DFT results

## Al2Ga3N3As2 (C2)
LDA results
remark: doubtful: it includes the strain energy of another functional's geometry
formation energy referenced to the C2 phases of Ga5N3As2 and Al5N3As2: 25.58 meV/atom